Simulation summary

Y2Ru3CoSi4 (space group P-4m2) by HSE06 => density of states within about 0.4 eV of the Fermi energy 0.336 states/eV per atom
Hf3ZrCo2(110) (space group Pmc21), film thickness 7.6 Å by HSE06 => calculated E_gap 0.00 eV
Ir2NiRu5Cu4 (space group Cm) by r2SCAN (remark: doubtful: it includes the strain energy of another functional's geometry) => excess enthalpy over a mechanical mixture of P-3m1 IrNi3Cu2 and P-3m1 IrRu3Cu2 26.55 meV atom⁻¹
LaPd2Al4Si (space group P4/nmm), Vac_Pd^{×} (8-fold site), 32 atoms/cell by HISS => density of states within about 0.4 eV of the Fermi energy 0.287 states/eV per atom
GaAlB2N4 (space group P3m1), Pb_Ga (site 2 of 2), doped with 12.5% lead by HSE06 => calculated HOMO-LUMO gap 1.162 eV, M_tot per cell 1 Bohr magnetons, highest spin moment of any atom 0.302 Bohr magnetons
LaCuIn (space group P31m), Sn_In, 1 in every 9 substituted by BEEF-vdW (remark: doubtful: it includes the strain energy of another functional's geometry) => substitution energy E_sub -0.34 eV
orthorhombic BeSiN2 (space group Pna21), Pb substituting for Si, 1 in 16 by HSE06 => calculated widest gap in the density of states around E_F 5.319 eV, calculated HOMO-LUMO gap 5.319 eV
Sr2Ca2FePtO8 (space group Amm2) by CHGNet 0.3.0 (machine-learned potential) (remark: doubtful: the cell and its end members may not have kept one structure) => excess enthalpy over a mechanical mixture of Cmmm Sr4FePtO8 and Cmmm Ca4FePtO8 7.635 meV atom⁻¹
CsI2 (space group C2/m) by CAM-B3LYP => isotropic shear modulus μ (Hill approximation) 1.62 GPa, Hill-averaged Young's modulus 4.46 GPa, ν (Hill average) 0.373, polycrystalline longitudinal sound velocity 1.526 km/s, shear sound speed (polycrystalline) 0.688 km/s, Debye temperature derived from elastic moduli 58.24 K
IrRh (space group Pmmn), (110) surface, 8.8 Å film by v2-sregTM => density of states within about 0.2 eV of the Fermi energy 1.292 states/eV per atom
WPt5 (space group R32), (10-10) surface, 6.9 Å film by r2SCAN => electron work function 5.18 eV
Y2ZnGa3(11-20) (space group P3m1), film thickness 4.3 Å by r2SCAN => electron work function 3.56 eV
H2MnSeO5 (space group C2/c), Mn_Se^{×}, 36 atoms/cell by PBEsol (remark: not the ground state) => M_tot per cell 21 Bohr magnetons, highest spin moment of any atom 4.017 Bohr magnetons
YCu6Ge2 (space group P4/mmm), B_i^{×}, 36-atom supercell, elemental reference states by LDA (remark: doubtful: it includes the strain energy of another functional's geometry) => formation energy 1.10 eV
CaTi2Ir3 (space group P4/mmm) by PET-MAD-S 1.6 (machine-learned potential) => bulk elastic modulus 147 GPa
Mg2Ru2P (space group P4/mbm), (100) surface, 6.0 Å film by PBEsol (remark: doubtful) => density of states within about 0.2 eV of the Fermi energy 0.580 states/eV per atom
CsBH4, (001) film, about 14 Å thick (on the ordered crystal's own axes), with Br for the outermost H by PBEsol+D3(BJ) => density of states within about 0.2 eV of the Fermi energy 0.212 states/eV per atom
MgSc2Ir(110) (space group P4/mmm), film thickness 13.2 Å by PBEsol => calculated E_gap 0.00 eV
BaSrAs4F16 (space group C2/m) by r²SCAN+D3(BJ) => volume per atom 15.2 Å³ per atom
NaO3Cl (space group P213), Sr_Na, 1 in every 8 substituted by r2SCAN => substitution energy E_sub 0.51 eV
Ce2Si7 (space group Cmmm), Ga substituting for Si (4-fold site), 1 in 28 by r2SCAN => unit cell dimension a 7.063 Å, lattice parameter b 9.935 Å, c-axis length 4.446 Å, mean dopant–neighbour distance over the 4 closest atoms 2.591 Å, atomic volume change ΔΩ/Ω_0 0.435 %
HfAuIn (space group F-43m), Cd substituting for Au, 1 in 16 by rev-vdW-DF2 (remark: doubtful: it includes the strain energy of another functional's geometry) => substitution energy E_sub 2.32 eV
Ta2RuCo5 (space group Cmmm) by PBEsol+SOC => density of states within about 0.4 eV of the Fermi energy 1.139 states/eV per atom
MoAl4(101) (space group I4/m), film thickness 12.4 Å by optB88-vdW => density of states within about 0.2 eV of the Fermi energy 0.537 states/eV per atom
AgAlSe2 (space group Pna21) by r2SCAN => formation enthalpy -0.74 eV/atom
Au2Al, film, in (110) orientation,, ~8 Å thick, outermost Al replaced by Mg by vdW-DF3-opt2 => calculated E_gap 0.00 eV
In5GaP5As (space group P3m1) by HSE06 => calculated widest gap in the density of states around E_F 0.921 eV, calculated HOMO-LUMO gap 0.921 eV
Y6FeSb2 (space group P-62m), Pb_Sb, 1 in every 6 substituted by HSE06 (remark: doubtful: the cells may be in different spin or electronic states, so their differences needn't come from the stated change) => density of states within about 0.4 eV of the Fermi energy 0.501 states/eV per atom, spin polarization around the Fermi energy 1.93 %, M_tot per cell 6.677 Bohr magnetons, highest spin moment of any atom 3.242 Bohr magnetons
Bi3SbSe3Te3 (space group Cm), Hf_Bi (site 2 of 3), 1 in every 9 substituted by HSE06+D3(BJ) => calculated widest gap in the density of states around E_F 0.614 eV, calculated HOMO-LUMO gap 0.000 eV
1T-HfTe2 (space group P-3m1), Ir_Hf, 1 in every 9 substituted by r²SCAN+rVV10 => unit cell dimension a 3.928 Å, c-axis length 6.797 Å, mean dopant–neighbour distance over the 6 closest atoms 2.737 Å, atomic volume change ΔΩ/Ω_0 -1.796 %
Hf2TaGe2 (space group P4/mbm), neutral Ta vacancy, 30-atom cell, from the pure elements by LDA (remark: doubtful: it includes the strain energy of another functional's geometry) => formation energy 2.72 eV
Sc3RuCoAl2Ga2 (space group Pm) by r2SCAN => mean nearest-neighbour (NN) distance of gallium for a coordination number of 4 2.680 Å, mean nearest-neighbour (NN) distance of aluminum for a coordination number of 4 2.614 Å